[PET-OMat-S (machine-learned potential)] MnCr2Co6Ge3 in C2/m: K_0 = 191 GPa